Computed values

r²SCAN predicts that Nb1 O5 V1 [Pnma, no. 62] has a ΔH_f of -2.72 eV per atom. PET-OMat-S (machine-learned potential) predicts that Ag2 Na2 S4 Th1 [C2/m, no. 12] has a ΔH_f of -1.10 eV per atom. r²SCAN gives Co1 P2 Rh1 Sr1 [I-4m2, no. 119] a ΔH_f of -0.92 eV per atom. GGA-PBEsol gives Be1 Cd2 Se1 Te3 Zn1 [Amm2, no. 38] a ΔH_f of -0.40 eV per atom. LDA+SOC predicts that Ir2 Sn2 Zn1 [P-3m1, no. 164] (remark: doubtful: it includes the strain energy of another functional's geometry) has a ΔH_f of -0.20 eV per atom. AM05 gives B3 Ga4 P7 [R3m, no. 160] (remark: doubtful: it includes the strain energy of another functional's geometry) a ΔH_f of -0.16 eV per atom. r²SCAN gives C1 N4 Ta2 Ti3 [P-6m2, no. 187] (remark: doubtful) a ΔH_f of -1.30 eV per atom. r²SCAN gives NaCuHgGeSSe3 [P1] a ΔH_f of -0.50 eV per atom.